DFT results

Task: estimate the RPBE result for the Σ59 (7-13)[11-2] symmetric tilt grain boundary in CsCl-type NiAl (remark: not checked against measurements).
Answer: GB energy 1.097 J m-2

Q: What does RPBE give for the asymmetric 48.9° grain boundary (1 -4 0)/(-10 -2 7) (Σ51) in CsCl-type ScAl (remark: not checked against measurements; a lower structure may exist; may depend on the cell's size)?
A: The GB energy is 0.62 J m-2.

Task: estimate the GGA-PBEsol result for the Σ37 (610)[001] symmetric tilt grain boundary in fcc Ag (remark: the same calculation in r2SCAN missed its lab check).
Answer: GB energy 0.631 J m-2

Task: estimate the r²SCAN result for the Σ7 (111) twist grain boundary in rock-salt MgO (remark: not checked against measurements).
Answer: GB energy 1.494 J m-2 and volume expansion per unit grain boundary area 0.20 Å

Q: What does RPBE give for the Σ51 (551)[1-10] symmetric tilt grain boundary in rock-salt TiC (remark: not checked against measurements)?
A: The GB energy is 1.590 J m-2.

Task: estimate the RPBE result for the Σ31 (651)[-111] symmetric tilt grain boundary in rock-salt TiN (remark: not checked against measurements).
Answer: GB energy 1.904 J m-2

Task: estimate the RPBE result for the Σ25 (710)[001] symmetric tilt grain boundary in fcc Al (remark: the same calculation in r2SCAN missed its lab check).
Answer: GB energy 0.470 J m-2

Task: estimate the r²SCAN result for the Σ19 (532)[-111] symmetric tilt grain boundary in bcc Nb (remark: this method missed its lab check; may depend on the cell's size).
Answer: GB energy 0.8 J m-2 and areal excess volume 0.07 Å